At the r2SCAN with HSE06 band edges level, hafnium-site aluminum in Hf₃GeO₈ [I4̄2m, tetragonal] (defect at 4d (0, 0.5, 0.25), synthesis conditions under which it forms most readily) shows an E_form at the VBM (q = 0) of 2.08 eV and an E_form at the VBM (q = -1) of 2.97 eV.
According to r2SCAN with HSE06 band edges, interstitial O in Y2Mo3O12 [P-421m] (in the growth that favours it most) has an E_form at the VBM (q = +2) of 0.24 eV and an E_form at the VBM (q = +1) of 1.17 eV.
At the r2SCAN with HSE06 band edges level, a selenium vacancy in dzharkenite (FeSe₂) (at the chemical potential limit most favorable to the defect) shows an E_form at the VBM (q = +2) of 0.56 eV.
According to r2SCAN with HSE06 band edges, an interstitial fluorine atom in anatase TiO₂ [I4₁/amd, tetragonal] (at the chemical potential limit most favorable to the defect) has an E_form at the VBM (q = +3) of -0.98 eV, an E_form at the VBM (q = +2) of -0.65 eV and an E_form at the VBM (q = +1) of 0.13 eV.
According to r2SCAN with HSE06 band edges, bismuth-site iron in Ag₃BiCd₂O₆ [C2/m, monoclinic] (equilibrated with the crystal's decomposition phases) has an E_form at the VBM (q = +1) of 0.97 eV and an E_form at the VBM (q = 0) of 0.84 eV.
According to r2SCAN with HSE06 band edges, Sb on Ge's site in SnGeO4 [I41md] (in the growth that favours it most) (remark: further charges may be stable) has an E_form at the VBM (q = 0) of 0.40 eV.
At the r2SCAN with HSE06 band edges level, zirconium-site cobalt in t-ZrO₂ (at the chemical potential limit most favorable to the defect) (remark: further charges may be stable) shows an E_form at the VBM (q = +3) of -1.95 eV, an E_form at the VBM (q = +2) of -0.38 eV and an E_form at the VBM (q = +1) of 1.20 eV.
According to r2SCAN with HSE06 band edges, an interstitial hydrogen atom in hexagonal perovskite BaNiO₃ (at the chemical potential limit most favorable to the defect) has an E_form at the VBM (q = +1) of -1.34 eV.
At the r2SCAN with HSE06 band edges level, bismuth-site tin in Bi₃Al₅O₁₂ [Ia3̄d, cubic] (at the chemical potential limit most favorable to the defect) shows an E_form at the VBM (q = +1) of -0.41 eV.
According to r2SCAN with HSE06 band edges, antimony-site tungsten in double perovskite Sr₂ScSbO₆ [P2₁/c, monoclinic] (at the chemical potential limit most favorable to the defect) (remark: further charges may be stable) has an E_form at the VBM (q = +1) of -3.67 eV, an E_form at the VBM (q = 0) of 0.46 eV and an E_form at the VBM (q = -1) of 5.04 eV.
According to r2SCAN with HSE06 band edges, an oxygen self-interstitial in In₂Ge₂O₇ [Fd3̄m, cubic] (at the chemical potential limit most favorable to the defect) (remark: further charges may be stable) has an E_form at the VBM (q = +2) of 1.05 eV.
At the r2SCAN+rVV10 with HSE06 band edges level, an oxygen self-interstitial in CdMoTeO₆ [P4̄2₁m, tetragonal] (at the chemical potential limit most favorable to the defect) shows an E_form at the VBM (q = +2) of -0.10 eV and an E_form at the VBM (q = +1) of 0.92 eV.